First-principles data

gas-phase ligand-exchange intermediate (reactants MoI₄ + BCl₃, products MoClI₃ + BCl₂I), spin multiplicity 3, containing both old and new bonds; ωB97X-D3(BJ); B–I distance (bond formed in the reaction) 2.42 Å; bond order (Mayer) of the B–I bond formed on going from reactants to products 0.62